First-principles data

polar Pca2₁ HfO2 with cation-site fractions of 6.25% In and 6.25% Ta, fully relaxed, one Hf28In2Ta2O64 SQS, uniform shift-across (SA) switching path through Pbcm, O passing through the cation planes / GGA-PBEsol (remark: not checked against measurements) / energy barrier for polarization reversal: 163.2 meV per formula unit / energy difference between the reversed and initial states at fixed dopant positions: 0.8 meV per formula unit / half of the polarisation reversal 2P_s along the c-axis: 68.1 μC/cm2